DFT results

PBEsol gives tetragonal Al2SiTe (I-42d) a volume of 26.2 Å3/atom.